DFT results

Compound; Symmetry; System; Functional; V/N [A^3/atom]
zinc-blende BeS; F-43m; +2% biaxial strain in the (111) plane; MACE-MPA-0 (machine-learned potential); 14.8